DFT results

According to PET-OMAD-S (machine-learned potential), WC-type MoC (+3% biaxial strain in the (10-10) plane) has a volume of 10.6 Å³ per atom.

According to PBEsol+D3, LiLaSe2 in #166 (remark: without LO-TO splitting) has a highest zone-center phonon of 295 cm⁻¹.

At the DFT-HSE06 level, GaHgRbF$_{6}$ in P312 shows a lowest optical phonon at the zone centre (negative if imaginary) of 48.00 cm⁻¹.

At the BLYP level, ordered Ba$_{0.5}$Ca$_{0.5}$ in P4/mmm shows a calculated band gap of 0.00 eV.

At the r2SCAN-L level, CuAgAsO$_{4}$ in I$\bar{4}$ (+1.5% shear strain between [100] and [001]) shows a largest spin moment on one atom of 0.599 μB.

According to DFT-PBEsol, L12 Rh$_{3}$Ta (-2.4% uniaxial strain along [001]) has a lowest optical phonon at the zone centre (negative if imaginary) of 129.2 cm⁻¹.

According to r2SCAN+D4, B2 KH (-2.4% biaxial strain in the (001) plane) has an energy relative to the unstrained cell of 3.948 meV/atom and a mean in-plane stress, positive in tension of -1.480 GPa.

At the PET-OMat-S (machine-learned potential) level, Sc$_{3}$Cd$_{3}$P$_{3}$SeS$_{2}$ in Cm shows a shear modulus (Hill average) of 10.35 GPa, a Young's modulus (Hill average) of 29.25 GPa, a Poisson's ratio (Hill average) of 0.412, a longitudinal speed of sound in a polycrystal of 4.346 km/s, a transverse speed of sound in a polycrystal of 1.678 km/s and an elastic Debye temperature of 189.7 K.

According to HISS, CaCuAs in P63/mmc has a calculated smallest direct gap of 1.596 eV.

According to DFT-HSE06, Zn$_{4}$SSe$_{2}$Te in P$\bar{4}$m2 has a calculated smallest direct gap of 2.072 eV.

At the DFT-HSE06 level, ZrAg2Au in I4/mmm (remark: without LO-TO splitting) shows a highest zone-center phonon of 190 cm⁻¹.

At the PET-OMat-S (machine-learned potential) level, AlMn$_{3}$V$_{2}$ in Cmmm (-0.8% uniaxial strain along [100]) shows a lowest optical phonon at the zone centre (negative if imaginary) of 167.8 cm⁻¹.